| Crystal | Symmetry | Case | experiment | Functional | Remark | m_e* [mₑ] |
|---|---|---|---|---|---|---|
| In2GeHfO7 | Cm | - | - | DFT (PBE) | - | 0.37 |
| ScIn2AlO6 | Cm | - | - | DFT-LDA | - | 0.32 |
| SrSc2B2O7 | R32 | on the lattice of BaSc2B2O7 | - | r2SCAN meta-GGA | - | 0.62 |
| anatase-type zirconia | - | -1% biaxial strain in the (110) plane | - | DFT-LDA | - | 0.56 |
| 4H-silicon carbide | P63mc | +2% biaxial strain in the (11-20) plane | unstrained SiC (4H, P63mc): electron mass = 0.4 m_e (per valley with 3 valleys, used for Richardson constant on (0001)) | DFT (PBEsol) | - | 0.35 |
| Li2TaNbO6 (lithium tantalum niobium oxide) | R3 | at 3 GPa | - | DFT-LDA | doubtful: the result may have an error that comes from the set-up or the analysis | 1.19 |
| LiPb2O6I | Fm-3m | - | - | TPSS | - | 0.83 |
| SnGeSi2O8 | Immm | +2% uniaxial strain along [100] | - | LAK | - | 0.32 |
| Sr2HfSnO6 (strontium hafnium tin oxide) | Fm-3m | on the lattice of Sr2HfGeO6 | - | r²SCAN+D3(BJ)-ATM | - | 0.56 |
| ordered In0.5Ga0.5S | - | 2D form | - | PBE+SOC | - | 0.22 |
| magnesium oxide | R-3m | +1.5% biaxial strain in the (0001) plane | - | DFT (PBEsol) | - | 0.38 |
| AgReS4 (silver rhenium sulfide) | I41/amd | - | - | SCAN | - | 2.61 |
| TiGe2O6 | C2 | +3% uniaxial strain along [001] | - | optB88-vdW | - | 1.44 |
| ordered W0.75Mo0.25Se2 | Pmm2 | at 3 GPa | - | PBE+D3(BJ) | doubtful | 0.67 |
| Au8O3S | P-42m | -1.6% biaxial strain in the (001) plane | - | DFT-LDA | - | 0.61 |
| ordered In0.25Al0.75P | Pm | - | - | DFT (PBEsol) | - | 0.32 |
| InGaAlP3 (indium gallium aluminum phosphide) | Cm | +1.6% biaxial strain in the (100) plane | - | r2SCAN meta-GGA | doubtful | 0.36 |
| aluminum hydride | R-3c | +1% uniaxial strain along [0001] | - | DFT (PBEsol) | - | 0.30 |
| K2La2Si3O10 | I4/mmm | - | - | r2SCAN meta-GGA | - | 0.47 |
| Pb3HfTi2O9 (lead hafnium titanium oxide) | Cmmm | - | - | DFT (PBEsol) | - | 0.71 |
| BaMgTe2O7 | Ama2 | +3% uniaxial strain along [100] | - | r2SCAN meta-GGA | - | 1.04 |
| Mg2ZnO3 (magnesium zinc oxide) | P-3m1 | +1% biaxial strain in the (0001) plane | - | PBE+D3(BJ) | - | 0.30 |
| lithium metathioborate | R3m | at 2 GPa | - | AM05 | - | 0.44 |
| wurtzite CdS | P63mc | +4.5% shear strain between [0001] and [1-100] | unstrained CdS (P63mc): electron mass = 0.2 m_e (300 K) | DFT (PBEsol) | - | 0.12 |
| NaInGeS4 | P63 | at 8 GPa | - | DFT (PBE) | - | 0.17 |
| Y2ScInN4 | R3m | - | - | DFT (PBE) | - | 0.39 |
| SrCaMoWO8 | I-4 | +1% biaxial strain in the (001) plane | - | DFT (PBE) | doubtful | 3.01 |
| InAl7N8 | P4/mmm | +3% biaxial strain in the (001) plane | - | DFT (PBEsol) | - | 0.37 |
| ZrGeO4 | Pmn21 | - | - | DFT-LDA | - | 0.41 |
| K2AgAlCl6 (potassium silver aluminum chloride) | Fm-3m | +0.8% biaxial strain in the (001) plane | - | GLLB-SC | - | 0.35 |
| AgScO2 (silver scandium oxide) | I41/amd | - | - | DFT (PBEsol) | doubtful: the gap is so narrow that the bands may be inverted | 0.35 |
| alpha-silicon nitride | - | -1% biaxial strain in the (0001) plane | Si3N4 (amorphous): electron mass = 0.5 m_e (film, approximate value) | DFT (PBEsol) | - | 0.70 |